1. Mg3NiC4(010) surface (#71), slab thickness = 10.8 Å: SevenNet-0 (machine-learned potential) surface energy 0.91 J/m2
2. Ga3Al2P3As2(100) surface (#44), slab thickness = 5.9 Å: GGA-PBEsol surface energy 0.89 J/m2
3. Sc2InGaN4(010) surface (#11), slab thickness = 4.7 Å: PET-MAD-S 1.6 (machine-learned potential) surface energy 2.38 J/m2
4. C54 titanium disilicide(001) surface, slab thickness = 4.2 Å: GGA-PBE (remark: doubtful: it includes the strain energy of another functional's geometry) surface energy 1.82 J/m2
5. W2MoGe3Si3 (Cm), (010) surface, 7.0 Å film: GGA-PBE surface energy 1.89 J/m2
6. CaMgC2N4 (C2/m), (010) surface, 3.4 Å film: PET-OMAD-S (machine-learned potential) surface energy 0.47 J/m2
7. VTaO4 (Cmmm), (100) surface, 9.8 Å film: PET-OMat-S (machine-learned potential) surface energy 1.45 J/m2
8. TiWO5(100) surface (#31), slab thickness = 3.8 Å: revPBE (remark: doubtful: it includes the strain energy of another functional's geometry) surface energy 0.32 J/m2
9. HfO2 (hafnia) (#18), (010) surface, slab thickness = 7.7 Å: PET-MAD-S 1.6 (machine-learned potential) surface energy 2.90 J/m2
10. Zr2Ni (I4/mcm), (101) surface, 4.0 Å film: PET-OMat-S (machine-learned potential) surface energy 1.64 J/m2
11. HfNi2Si2 (I4/mmm), (100) surface, 5.6 Å film: r²SCAN (remark: doubtful: it includes the strain energy of another functional's geometry) surface energy 2.40 J/m2
12. Ga2NP(11-20) surface (#156), slab thickness = 7.0 Å: r²SCAN (remark: doubtful: it includes the strain energy of another functional's geometry) surface energy 0.45 J/m2